WSe2, doped with 10^20.55 cm⁻³ Ta, grown at 1100 °C with anion share 0.7 by our DFT code (r²SCAN) (remark: an upper limit) -> log₁₀(compensating charge density/cm⁻³) 12
WS2, doped with 10^20.4 cm⁻³ Nb, grown at 950 °C with anion share 0.85 by VASP (PBEsol) (remark: an upper limit) -> log₁₀(compensating charge density/cm⁻³) 12
diamond (C), doped with 10^19 cm⁻³ B, grown at 1700 °C with 10^−1 bar of hydrogen, annealed at 600 °C by VASP (PBEsol) (remark: hydrogen from H2 or its compound with the anion, whichever gives it the lower chemical potential; an upper limit) -> log₁₀(compensating charge density/cm⁻³) 12
GaAs:Be ([Be] = 10^15.5 cm⁻³, growth temperature 600 °C, anion share 0.5) by our DFT code (r²SCAN) (remark: an upper limit) -> log₁₀(compensating charge density/cm⁻³) 12